Simulation summary

Q: What does vdW-DF-C09 give for Pt2Mo (space group C2/m)?
A: The density of states within about 0.4 eV of the Fermi level is 0.603 states/eV per atom.

Q: What does vdW-DF-C09 give for the (010) surface of MoRuGe4 (space group P21/m) (5.2 Å film)?
A: The density of states within about 0.2 eV of the Fermi level is 0.516 states/eV per atom.

Task: estimate the SG4 result for GaAlPd5Mg (space group Fmm2).
Answer: volume 15 Å³ per atom

Q: What does PBEsol give for a Br(Se) center in Zn7CdS7Se (space group P3m1) (1/4 substitution) (remark: doubtful: the moment doesn't fit the electron count, so bands are partly filled on this k-mesh)?
A: The net spin moment of the cell is 0.556 μB and the largest spin moment on one atom is 0.043 μB.

Q: What does MS-B86bl give for Zr2Hf2C3 (space group P-1) (remark: doubtful: it includes the strain energy of another functional's geometry)?
A: The energy of formation is -0.9 eV per atom.

Task: estimate the r²SCAN result for a neutral V(K) center (site 2 of 2) in NaK2SbO4 (space group I-4) (relative to the pure elements, supercell of 32 atoms).
Answer: defect formation energy 4.7 eV

Q: What does PBEsol give for Si substituting for Al in Ni5Al2Ge (space group C2/m) (1 in 8)?
A: The substitution energy is 0.0 eV.

Task: estimate the HSE06 result for the (100) surface of In3Zn2 (space group P4/mbm) (film thickness 3.6 Å) (remark: doubtful).
Answer: density of states within about 0.2 eV of the Fermi level 0.579 states/eV per atom

Task: estimate the PET-OMat-S (machine-learned potential) result for the (110) surface of TiCo2Sn (space group P4/mmm) (4.3 Å film).
Answer: surface energy 1.0 J/m²

Q: What does r²SCAN give for Pb3Ca2As3O12Br (space group P63/m)?
A: The energy of formation is -1.9 eV per atom.

Q: What does PBEsol give for a Ga(Ge) center (site 2 of 2) in ZnCdGe2As4 (space group I-4) (1/8 substitution)?
A: The calculated gap between filled and empty levels is 0.000 eV.

Task: estimate the rVV10 result for Nb substituting for Ta in TaPt2Se6 (space group P-3m1) (1 in 4).
Answer: substitution energy -0.2 eV

Q: What does HSE06 give for Zr2TiGeO8 (space group P2)?
A: The lattice constant a is 5.425 Å, the lattice constant b is 5.450 Å and the lattice constant c is 5.724 Å.

Q: What does PBEsol give for an In(Al) center in Al6ZnPdSr2 (space group R-3) (1/24 substitution)?
A: The substitution energy is 0.2 eV.

Q: What does HSE03 give for a 2D form of Zr3HfS8 (space group P2/m) (1L)?
A: The calculated band gap is 1.8 eV.

Q: What does MACE-MPA-0 (machine-learned potential) give for NbTaLi6O8 (space group P-1) (remark: doubtful: the cell and its end members may not have kept one structure)?
A: The energy of mixing from Li3TaO4 and Li3NbO4 in the C2/m structure is -0.830 meV/atom.

Q: What does r²SCAN+rVV10 give for the (111) surface of vacancy-ordered double perovskite Rb2HfCl6 (space group Fm-3m) (11.7 Å film)?
A: The surface energy is 0.2 J/m².

Q: What does WC give for a Ti(Sb) center (site 2 of 4) in a sheet of In2Sb4Se4Te5 (1/8 substitution) (remark: doubtful)?
A: The work function is 4.4 eV.

Q: What does HSE06 give for the (001) surface of Ir2Rh (space group Immm) (4.0 Å film) (remark: doubtful: it includes the strain energy of another functional's geometry)?
A: The surface energy is 3.3 J/m².

Q: What does r²SCAN give for the (001) surface of LaPd4Sn6 (space group I-42m) (15.0 Å film)?
A: The surface energy is 0.5 J/m².

Q: What does LDA give for the (110) surface of FeSi (space group Pm-3m) (13.5 Å film)?
A: The surface energy is 2.1 J/m².

Q: What does LDA give for a Sn(Pb) center in Pb3La5Sb (space group P63/mcm) (16.7% Sn substitution)?
A: The density of states within about 0.4 eV of the Fermi level is 0.854 states/eV per atom.

Q: What does r²SCAN+SOC give for Mg substituting for Nb (site 2 of 2) in NbIr (space group Pmma) (1 in 12)?
A: The density of states within about 0.4 eV of the Fermi level is 0.704 states/eV per atom.

Q: What does r²SCAN give for Hg3Zn2Te5 (space group Imm2)?
A: The volume is 33 Å³ per atom.